DFT results

Within PBEsol, Nb3WMo6 (P21/m, monoclinic) (remark: without LO-TO splitting) is found to have a maximum zone-center phonon frequency (no LO-TO splitting) of 263 1/cm.

Pd7Au3 (C2/m) was studied in EAM (force field) (remark: without LO-TO splitting), where its maximum zone-center phonon frequency (no LO-TO splitting) equals 186 1/cm.